DFT results

compound	symmetry	system	theory	remark	specific surface energy [J m⁻²]	expt.
monoclinic Cs2SrSn2Se4	C2/m	(010) face, 8.5 Å thin film	PBEsol+D3	doubtful: it includes the strain energy of another functional's geometry	0.42	-
rhombohedral MgCu2Zn4	R-3m	(0001) face, 12.4 Å thin film	BEEF-vdW	doubtful: it includes the strain energy of another functional's geometry	0.91	-
hexagonal Nb2PtAl3	P6_3/mmc	(10-10) face, 13.5 Å thin film	DFT-PBEsol	-	2.15	-
triclinic La3AuS6	P-1	(110) face, 10.7 Å thin film	DFT-HSE06	doubtful: the cells may differ in a second way, such as a distortion that only some of them made, so their differences needn't come from the stated change	0.56	-
orthorhombic ScBiO3	Pnma	(100) face, 8.8 Å thin film	r2SCAN+D3(BJ)	-	1.20	-
rhombohedral ordered Mg0.25Cd0.75S0.25Te0.75	R3m	(11-20) face, 8.9 Å thin film	DFT-r2SCAN	-	0.27	-
InGaAs2	P-4m2	(100) surface, 14.5 Å film	r2SCAN+D3(BJ)-ATM	-	0.72	-
tetragonal Ta5Rh4Pd	P4/mmm	(101) face, 11.2 Å thin film	DFT-HSE06	doubtful: it includes the strain energy of another functional's geometry	2.75	-
orthorhombic Ca3In3Sn2	Cmcm	(001) face, 16.3 Å thin film	DFT-r2SCAN	-	0.52	-
rhombohedral Ag6Al	R-3	(0001) face, 9.3 Å thin film	DFT-HSE06	doubtful: it includes the strain energy of another functional's geometry	0.85	-
tetragonal Ta3Mo	P4/nmm	(101) face, 9.4 Å thin film	EAM (force field)	-	2.44	-
trigonal Hf2ZrC2N	P-3m1	(11-20) face, 4.9 Å thin film	PET-MAD-S 1.6 (machine-learned potential)	-	3.68	-
tetragonal BaScAs	P4/nmm	(101) face, 11.9 Å thin film	r2SCAN+SOC	doubtful: it includes the strain energy of another functional's geometry	0.86	-
monoclinic Zr2Ti3Ni2	C2/m	(110) face, 14.3 Å thin film	DFT-PBEsol	-	2.30	-
Fe2NiAs	I4/mmm	(100) surface, 7.0 Å film	DFT (LDA)	doubtful: it includes the strain energy of another functional's geometry	2.17	-
tetragonal Ti2Co2Cu	P4/mbm	(100) face, 10.0 Å thin film	DFT-HSE06	doubtful: it includes the strain energy of another functional's geometry	2.35	-
orthorhombic Au2ZnAl2	Pmmn	(010) face, 10.8 Å thin film	SOGGA	doubtful: it includes the strain energy of another functional's geometry	1.19	-
EuIn4	C2/m	(110) surface, 8.8 Å film	MACE-MPA-0 (machine-learned potential)	-	0.55	-
rhombohedral Ti2Pd2Sn	R-3m	(0001) face, 9.5 Å thin film	r2SCAN+D3(BJ)-ATM	-	2.07	-
monoclinic CaIrB	C2/m	(100) face, 7.0 Å thin film	PET-OMAD-S (machine-learned potential)	doubtful	1.82	-
zircon-type GdVO4	-	(100) face, 7.2 Å thin film	DFT-r2SCAN	-	0.61	-
tetragonal SnS	P4/nmm	(001) face, 17.2 Å thin film	optB86b-vdW	doubtful: it includes the strain energy of another functional's geometry	0.28	-
cubic Ni	Fm-3m	(111) face, 10.0 Å thin film	DFT-PBEsol	-	2.29	Ni (Fm-3m): mean surface energy 2.28 J/m² (solid-vapor surface)
monoclinic Cs2BaCd2Se4	C2/m	(010) face, 8.9 Å thin film	DFT-r2SCAN	-	0.45	-
monoclinic Nb2O2F3	C2/c	(001) face, 10.7 Å thin film	r2SCAN+rVV10	-	1.22	-
trigonal Rb2AgCoCl6	P-3m1	(10-10) face, 11.8 Å thin film	TM	doubtful: it includes the strain energy of another functional's geometry	0.15	-
rhombohedral V4Cr	R-3m	(10-11) face, 6.9 Å thin film	DFT-r2SCAN	-	3.07	-
trigonal MgSc2SnO6	P-3m1	(10-10) face, 8.7 Å thin film	DFT (LDA)	doubtful: it includes the strain energy of another functional's geometry	1.08	-
Au3AgSn3	R-3	(0001) surface, 11.5 Å film	HISS	doubtful: it includes the strain energy of another functional's geometry	0.38	-
tetragonal Co2PtNi2	I4/mmm	(110) face, 3.6 Å thin film	HSE03	doubtful: it includes the strain energy of another functional's geometry	1.50	-
NbAuAl	I4mm	(100) surface, 8.9 Å film	DFT-HSE06	doubtful: it includes the strain energy of another functional's geometry	1.96	-
tetragonal V8N	P4_2/mnm	(100) face, 17.2 Å thin film	DFT-PBEsol	-	2.97	-